Simulation summary

α-titanium silicon carbide, grain-boundary-free, perfectly rough surfaces (p = 0), orientationally averaged by r2SCAN + a Boltzmann size-effect model (remark: not checked against measurements; its bulk resistivity comes from a calculation that missed its lab check) → square-wire resistivity at 295 K and 5 nm linewidth 50.6 micro-ohm cm, square-wire resistivity at 295 K and 10 nm linewidth 34.7 micro-ohm cm, square-wire resistivity at 295 K and 20 nm linewidth 26.7 micro-ohm cm, square-wire resistivity at 295 K and 50 nm linewidth 22.1 micro-ohm cm
RuSb in Pnma, #62, J ∥ [1-10] on (111), single crystal, Fuchs-Sondheimer-type diffuse surfaces with p = 0 by r2SCAN + a Boltzmann size-effect model (remark: not checked against measurements; its bulk resistivity comes from a calculation that missed its lab check) → square-wire resistivity at 295 K and 5 nm linewidth 112 micro-ohm cm, square-wire resistivity at 295 K and 10 nm linewidth 94.4 micro-ohm cm, square-wire resistivity at 295 K and 20 nm linewidth 86.0 micro-ohm cm
rock-salt TiN in Fm-3m, (110) top surface, current along [1-10], single crystal with fully diffuse surfaces by r2SCAN + a Boltzmann size-effect model (remark: not checked against measurements; its bulk resistivity comes from a calculation that missed its lab check) → square-wire resistivity at 295 K and 5 nm linewidth 28.3 micro-ohm cm, square-wire resistivity at 295 K and 10 nm linewidth 21.9 micro-ohm cm, square-wire resistivity at 295 K and 20 nm linewidth 19.0 micro-ohm cm
hexagonal vanadium diboride, (10-11) single crystal, in-plane transport perpendicular to [-12-10], fully diffuse surface scattering (p = 0) by r2SCAN + a Boltzmann size-effect model (remark: not checked against measurements; its bulk resistivity comes from a calculation that missed its lab check) → square-wire resistivity at 295 K and 5 nm linewidth 19.7 micro-ohm cm, square-wire resistivity at 295 K and 10 nm linewidth 13.5 micro-ohm cm, square-wire resistivity at 295 K and 20 nm linewidth 10.3 micro-ohm cm
Re₃N in P-6m2, #187, grain-boundary-free, perfectly rough surfaces (p = 0), orientationally averaged by RPBE + a Boltzmann size-effect model (remark: not checked against measurements; its bulk resistivity comes from a calculation that missed its lab check) → square-wire resistivity at 295 K and 5 nm linewidth 34.5 micro-ohm cm, square-wire resistivity at 295 K and 10 nm linewidth 24.9 micro-ohm cm, square-wire resistivity at 295 K and 20 nm linewidth 20.2 micro-ohm cm, square-wire resistivity at 295 K and 50 nm linewidth 17.6 micro-ohm cm
Ta₃Be₂ in P4/mbm, #127, (101) single crystal, in-plane transport perpendicular to [010], fully diffuse surface scattering (p = 0) by r2SCAN + a Boltzmann size-effect model (remark: not checked against measurements; its bulk resistivity comes from a calculation that missed its lab check; the phonons aren't converged) → square-wire resistivity at 295 K and 5 nm linewidth 58.5 micro-ohm cm, square-wire resistivity at 295 K and 10 nm linewidth 46.1 micro-ohm cm, square-wire resistivity at 295 K and 20 nm linewidth 40.2 micro-ohm cm
Al₅W in P6₃22, #182, grain-boundary-free, perfectly rough surfaces (p = 0), orientationally averaged by r2SCAN + a Boltzmann size-effect model (remark: not checked against measurements; its bulk resistivity comes from a calculation that missed its lab check) → square-wire resistivity at 295 K and 5 nm linewidth 59.5 micro-ohm cm, square-wire resistivity at 295 K and 10 nm linewidth 35.4 micro-ohm cm, square-wire resistivity at 295 K and 20 nm linewidth 23.0 micro-ohm cm, square-wire resistivity at 295 K and 50 nm linewidth 15.5 micro-ohm cm
Ti₂Rh in I4/mmm, #139, grain-boundary-free, perfectly rough surfaces (p = 0), orientationally averaged by RPBE + a Boltzmann size-effect model (remark: not checked against measurements; its bulk resistivity comes from a calculation that missed its lab check) → square-wire resistivity at 295 K and 5 nm linewidth 43.6 micro-ohm cm, square-wire resistivity at 295 K and 10 nm linewidth 27.7 micro-ohm cm, square-wire resistivity at 295 K and 20 nm linewidth 19.7 micro-ohm cm, square-wire resistivity at 295 K and 50 nm linewidth 14.9 micro-ohm cm
NaCl-type lutetium monosulfide, grain-boundary-free, perfectly rough surfaces (p = 0), orientationally averaged by r2SCAN + a Boltzmann size-effect model (remark: not checked against measurements; its bulk resistivity comes from a calculation that missed its lab check; the phonons aren't converged) → square-wire resistivity at 295 K and 5 nm linewidth 44.2 micro-ohm cm, square-wire resistivity at 295 K and 10 nm linewidth 34.6 micro-ohm cm, square-wire resistivity at 295 K and 20 nm linewidth 30.2 micro-ohm cm, square-wire resistivity at 295 K and 50 nm linewidth 27.7 micro-ohm cm
L12 ZrIr3 in Pm-3m, (001) top surface, current along [100], single crystal with fully diffuse surfaces by r2SCAN + a Boltzmann size-effect model (remark: not checked against measurements; its bulk resistivity comes from a calculation that missed its lab check) → square-wire resistivity at 295 K and 5 nm linewidth 26.6 micro-ohm cm, square-wire resistivity at 295 K and 10 nm linewidth 17.9 micro-ohm cm, square-wire resistivity at 295 K and 20 nm linewidth 13.4 micro-ohm cm
L10 PtCd, J ∥ [001] on (110), single crystal, Fuchs-Sondheimer-type diffuse surfaces with p = 0 by r2SCAN + a Boltzmann size-effect model (remark: not checked against measurements; its bulk resistivity comes from a calculation that missed its lab check) → square-wire resistivity at 295 K and 5 nm linewidth 21.7 micro-ohm cm, square-wire resistivity at 295 K and 10 nm linewidth 12.1 micro-ohm cm, square-wire resistivity at 295 K and 20 nm linewidth 7.31 micro-ohm cm
Pd₂Be in I4/mmm, #139, (110) single crystal, in-plane transport perpendicular to [1-10], fully diffuse surface scattering (p = 0) by r2SCAN + a Boltzmann size-effect model (remark: not checked against measurements; its bulk resistivity comes from a calculation that missed its lab check) → square-wire resistivity at 295 K and 5 nm linewidth 27.9 micro-ohm cm, square-wire resistivity at 295 K and 10 nm linewidth 16.1 micro-ohm cm, square-wire resistivity at 295 K and 20 nm linewidth 10.2 micro-ohm cm
NiAs-type CuSn, (10-11) single crystal, in-plane transport perpendicular to [-12-10], fully diffuse surface scattering (p = 0) by r2SCAN + a Boltzmann size-effect model (remark: not checked against measurements; its bulk resistivity comes from a calculation that missed its lab check) → square-wire resistivity at 295 K and 5 nm linewidth 27.2 micro-ohm cm, square-wire resistivity at 295 K and 10 nm linewidth 16.6 micro-ohm cm, square-wire resistivity at 295 K and 20 nm linewidth 11.3 micro-ohm cm
Li2AuIn in F-43m, (001) top surface, current in that plane and perpendicular to [110], single crystal with fully diffuse surfaces by r2SCAN + a Boltzmann size-effect model (remark: not checked against measurements; its bulk resistivity comes from a calculation that missed its lab check) → square-wire resistivity at 295 K and 5 nm linewidth 28.8 micro-ohm cm, square-wire resistivity at 295 K and 10 nm linewidth 18.5 micro-ohm cm, square-wire resistivity at 295 K and 20 nm linewidth 13.4 micro-ohm cm
YPd in Cmcm, #63, (011) single crystal, in-plane transport perpendicular to [100], fully diffuse surface scattering (p = 0) by r2SCAN + a Boltzmann size-effect model (remark: not checked against measurements; its bulk resistivity comes from a calculation that missed its lab check) → square-wire resistivity at 295 K and 5 nm linewidth 71.5 micro-ohm cm, square-wire resistivity at 295 K and 10 nm linewidth 46.7 micro-ohm cm, square-wire resistivity at 295 K and 20 nm linewidth 34.7 micro-ohm cm
MgIn₃ in Pm-3m, #221, J ∥ [10-1] on (111), single crystal, Fuchs-Sondheimer-type diffuse surfaces with p = 0 by r2SCAN + a Boltzmann size-effect model (remark: not checked against measurements; its bulk resistivity comes from a calculation that missed its lab check) → square-wire resistivity at 295 K and 5 nm linewidth 25.0 micro-ohm cm, square-wire resistivity at 295 K and 10 nm linewidth 16.7 micro-ohm cm, square-wire resistivity at 295 K and 20 nm linewidth 12.3 micro-ohm cm
LiRuGa₂ in Fm-3m, #225, (001) single crystal, in-plane transport perpendicular to [110], fully diffuse surface scattering (p = 0) by r2SCAN + a Boltzmann size-effect model (remark: not checked against measurements; its bulk resistivity comes from a calculation that missed its lab check) → square-wire resistivity at 295 K and 5 nm linewidth 39.7 micro-ohm cm, square-wire resistivity at 295 K and 10 nm linewidth 31.1 micro-ohm cm, square-wire resistivity at 295 K and 20 nm linewidth 27.0 micro-ohm cm
orthorhombic ScRuSi, J ∥ [100] on (011), single crystal, Fuchs-Sondheimer-type diffuse surfaces with p = 0 by r2SCAN + a Boltzmann size-effect model (remark: not checked against measurements; its bulk resistivity comes from a calculation that missed its lab check) → square-wire resistivity at 295 K and 5 nm linewidth 187 micro-ohm cm, square-wire resistivity at 295 K and 10 nm linewidth 158 micro-ohm cm, square-wire resistivity at 295 K and 20 nm linewidth 145 micro-ohm cm
L12 MgAg₃ in Pm-3m, #221, J ∥ [001] on (110), single crystal, Fuchs-Sondheimer-type diffuse surfaces with p = 0 by r2SCAN + a Boltzmann size-effect model (remark: not checked against measurements; its bulk resistivity comes from a calculation that missed its lab check) → square-wire resistivity at 295 K and 5 nm linewidth 20.0 micro-ohm cm, square-wire resistivity at 295 K and 10 nm linewidth 11.5 micro-ohm cm, square-wire resistivity at 295 K and 20 nm linewidth 7.17 micro-ohm cm
YAu2 in I4/mmm, averaged over orientations, single crystal with fully diffuse surfaces by RPBE + a Boltzmann size-effect model (remark: not checked against measurements; its bulk resistivity comes from a calculation that missed its lab check) → square-wire resistivity at 295 K and 5 nm linewidth 44.3 micro-ohm cm, square-wire resistivity at 295 K and 10 nm linewidth 28.0 micro-ohm cm, square-wire resistivity at 295 K and 20 nm linewidth 19.7 micro-ohm cm, square-wire resistivity at 295 K and 50 nm linewidth 14.8 micro-ohm cm
γ-TiCu in P4/nmm, averaged over orientations, single crystal with fully diffuse surfaces by r2SCAN + a Boltzmann size-effect model (remark: not checked against measurements; its bulk resistivity comes from a calculation that missed its lab check) → square-wire resistivity at 295 K and 5 nm linewidth 42.7 micro-ohm cm, square-wire resistivity at 295 K and 10 nm linewidth 30.7 micro-ohm cm, square-wire resistivity at 295 K and 20 nm linewidth 24.8 micro-ohm cm, square-wire resistivity at 295 K and 50 nm linewidth 21.5 micro-ohm cm
bcc lithium metal, (110) single crystal, in-plane transport perpendicular to [1-11], fully diffuse surface scattering (p = 0) by r2SCAN + a Boltzmann size-effect model (remark: not checked against measurements) → square-wire resistivity at 295 K and 5 nm linewidth 31.0 micro-ohm cm, square-wire resistivity at 295 K and 10 nm linewidth 21.0 micro-ohm cm, square-wire resistivity at 295 K and 20 nm linewidth 15.5 micro-ohm cm
h-HfRuP, (0001) single crystal, in-plane transport perpendicular to [11-20], fully diffuse surface scattering (p = 0) by PBEsol + a Boltzmann size-effect model (remark: not checked against measurements; its bulk resistivity comes from a calculation that missed its lab check; the lattice has imaginary phonons at 295 K in one or more functionals; the mean free path is too short for Boltzmann transport to be reliable) → square-wire resistivity at 295 K and 5 nm linewidth 502 micro-ohm cm, square-wire resistivity at 295 K and 10 nm linewidth 462 micro-ohm cm, square-wire resistivity at 295 K and 20 nm linewidth 442 micro-ohm cm
Zr₂Al in I4/mcm, #140, (101) single crystal, in-plane transport perpendicular to [11-1], fully diffuse surface scattering (p = 0) by r2SCAN + a Boltzmann size-effect model (remark: not checked against measurements; its bulk resistivity comes from a calculation that missed its lab check) → square-wire resistivity at 295 K and 5 nm linewidth 78.7 micro-ohm cm, square-wire resistivity at 295 K and 10 nm linewidth 63.1 micro-ohm cm, square-wire resistivity at 295 K and 20 nm linewidth 55.9 micro-ohm cm
B2 nickel monoaluminide in Pm-3m, #221, J ∥ [001] on (110), single crystal, Fuchs-Sondheimer-type diffuse surfaces with p = 0 by r2SCAN + a Boltzmann size-effect model (remark: not checked against measurements; its bulk resistivity comes from a calculation that missed its lab check) → square-wire resistivity at 295 K and 5 nm linewidth 19.8 micro-ohm cm, square-wire resistivity at 295 K and 10 nm linewidth 13.4 micro-ohm cm, square-wire resistivity at 295 K and 20 nm linewidth 9.69 micro-ohm cm
LuNi2Ge2 in I4/mmm, averaged over orientations, single crystal with fully diffuse surfaces by PBEsol + a Boltzmann size-effect model (remark: not checked against measurements; its bulk resistivity comes from a calculation that missed its lab check) → square-wire resistivity at 295 K and 5 nm linewidth 48.3 micro-ohm cm, square-wire resistivity at 295 K and 10 nm linewidth 36.7 micro-ohm cm, square-wire resistivity at 295 K and 20 nm linewidth 30.8 micro-ohm cm, square-wire resistivity at 295 K and 50 nm linewidth 27.4 micro-ohm cm
ScCu2 in I4/mmm, (100) top surface, current along [010], single crystal with fully diffuse surfaces by r2SCAN + a Boltzmann size-effect model (remark: not checked against measurements; its bulk resistivity comes from a calculation that missed its lab check) → square-wire resistivity at 295 K and 5 nm linewidth 30.1 micro-ohm cm, square-wire resistivity at 295 K and 10 nm linewidth 21.0 micro-ohm cm, square-wire resistivity at 295 K and 20 nm linewidth 16.3 micro-ohm cm
Pd₅ZnP in P4/mmm, #123, J ∥ [1-10] on (110), single crystal, Fuchs-Sondheimer-type diffuse surfaces with p = 0 by r2SCAN + a Boltzmann size-effect model (remark: not checked against measurements; its bulk resistivity comes from a calculation that missed its lab check) → square-wire resistivity at 295 K and 5 nm linewidth 50.4 micro-ohm cm, square-wire resistivity at 295 K and 10 nm linewidth 31.5 micro-ohm cm, square-wire resistivity at 295 K and 20 nm linewidth 21.8 micro-ohm cm
AuCu3-type YSn3 in Pm-3m, averaged over orientations, single crystal with fully diffuse surfaces by PBEsol + a Boltzmann size-effect model (remark: not checked against measurements; its bulk resistivity comes from a calculation that missed its lab check; the phonons aren't converged) → square-wire resistivity at 295 K and 5 nm linewidth 38.9 micro-ohm cm, square-wire resistivity at 295 K and 10 nm linewidth 29.8 micro-ohm cm, square-wire resistivity at 295 K and 20 nm linewidth 25.4 micro-ohm cm, square-wire resistivity at 295 K and 50 nm linewidth 22.9 micro-ohm cm
epsilon1-Cu3Ge in Pmmn, (001) top surface, current along [100], single crystal with fully diffuse surfaces, with the a axis shorter than b by r2SCAN + a Boltzmann size-effect model (remark: not checked against measurements; its bulk resistivity comes from a calculation that missed its lab check) → square-wire resistivity at 295 K and 5 nm linewidth 20.4 micro-ohm cm, square-wire resistivity at 295 K and 10 nm linewidth 13.3 micro-ohm cm, square-wire resistivity at 295 K and 20 nm linewidth 9.58 micro-ohm cm
LaPd in Cmcm, #63, J ∥ [001] on (110), single crystal, Fuchs-Sondheimer-type diffuse surfaces with p = 0 by r2SCAN + a Boltzmann size-effect model (remark: not checked against measurements; its bulk resistivity comes from a calculation that missed its lab check) → square-wire resistivity at 295 K and 5 nm linewidth 32.5 micro-ohm cm, square-wire resistivity at 295 K and 10 nm linewidth 24.6 micro-ohm cm, square-wire resistivity at 295 K and 20 nm linewidth 20.8 micro-ohm cm
CaCu5-type LaCu₅, grain-boundary-free, perfectly rough surfaces (p = 0), orientationally averaged by r2SCAN with spin–orbit coupling + a Boltzmann size-effect model (remark: not checked against measurements; its bulk resistivity comes from a calculation that missed its lab check; the phonons aren't converged) → square-wire resistivity at 295 K and 5 nm linewidth 53.3 micro-ohm cm, square-wire resistivity at 295 K and 10 nm linewidth 40.6 micro-ohm cm, square-wire resistivity at 295 K and 20 nm linewidth 34.3 micro-ohm cm, square-wire resistivity at 295 K and 50 nm linewidth 30.7 micro-ohm cm